DFT results

[r2SCAN] cubic ZnLu2Mg (Fm-3m): density of states N(E) averaged over approximately EF ± 0.2 eV = 0.782 states/eV per atom, mean magnitude of the group velocity on the Fermi surface = 3.600 10⁵ m/s, ħω_p (directional average) = 3.592 eV, product of resistivity and electron mean free path, averaged over directions = 17.18 10⁻¹⁶ Ω m²